Simulation summary

r²SCAN predicts that Sr3Zn3Bi2AsH3 (R3) has a m_e* of 0.10 m_e.

HSE gives Sn2CdS2Se (P3m1) (remark: doubtful) a m_e* of 0.24 m_e.

DFT-LDA gives Tl2CdGeS4 (I-42m) a m_e* of 0.42 m_e.

r²SCAN predicts that In4SnO8 (C2/m) has a m_e* of 0.23 m_e.

r2SCAN+D4 predicts that SrAu2O2 (I41/amd) has a m_e* of 0.15 m_e.

r2SCAN+D3(BJ) predicts that BiGaSO6 (P312) has a m_e* of 0.71 m_e.

r²SCAN predicts that Sr2Hf3O8 (C2/m) (remark: doubtful) has a m_e* of 1.36 m_e.

r²SCAN gives Na3TaSe4 (I-42m) a m_e* of 1.08 m_e.